We ran HSE06 on MgAuZn$_2$ in No. 139 (remark: without LO-TO splitting) and found that its top optical phonon is 261 cm⁻¹.

We ran HSE06 on Ta$_2$Mo in No. 123 and found that its calculated band gap is 0.00 eV.

When CsRbLi$_2$ZrSe$_4$ in No. 3 is calculated with HSE06 (remark: without LO-TO splitting), the top optical phonon is 396 cm⁻¹.

When YZnPO in No. 166 is calculated with rMS-RPBEl, the volume is 16.7 Å³ per atom.

We ran HSE06+D3 on rhombohedral MoS$_2$ (sheared by +3.6% between the [1-100] and [0001] axes) and found that its mean distance to the nearest neighbour is 2.379 Å, its shortest distance from S to its first shell of neighbours is 2.379 Å and its longest distance from S to its first shell of neighbours is 2.383 Å.

When In$_3$GaAlP$_5$ in No. 8 is calculated with PET-OMat-S+D3(BJ) (machine-learned potential), the lowest optical phonon at the zone centre (negative if imaginary) is 56.63 cm⁻¹.

We ran HSE06 on AuSbF6 in R-3 (remark: doubtful) and found that its hole mass (harmonic mean over directions) is 3.982 m_e.

We ran rVV10 on Ba2CuZn in R3m and found that its density of states within about 0.2 eV of the Fermi level is 0.866 states/eV per atom, its mean Fermi velocity is 3.797 10⁵ m/s, its shear modulus (Hill average) is 6.82 GPa, its Young's modulus (Hill average) is 17.99 GPa, its elastic constant C11 is 31.53 GPa and its elastic constant C12 is 14.25 GPa.